Computed values

Al2Ti [Cmmm], N_i-V_Ti pair, with the a axis shorter than b by DFT-r2SCAN (remark: not checked against measurements) -> formation energy relative to that of N's most stable site (extreme Al-rich limit, where a native defect costs no energy) 0.21 eV, formation energy relative to that of N's most stable site (extreme Ti-rich limit, where a native defect costs no energy) 1.75 eV, formation energy relative to that of N's most stable site (chemical potentials midway between their two extremes) 0.98 eV